Calculated properties

r2SCAN ΔSCF on r2SCAN+rVV10 geometries run on α-cristobalite SiO2(101) surface with 4.9 single silanol groups per nm², Sb atom (in C2H6O2Sb; bonded to 2 O, and to O of the surface) of the adsorbed product of the step O-Sb(OEt)2* + H2O → O-Sb(OH)(OEt)* + EtOH (earlier: Sb(OEt)3 binds at O-H and loses OEt as EtOH), adsorbed at a surface density of 0.61 × 10¹⁴ per cm² (remark: not checked against measurements; the product may have lower forms) finished: initial-state part of the Sb 3d5/2 shift (relative to Sb bonded to 3 O in gaseous Sb(OEt)3) = 1.34 eV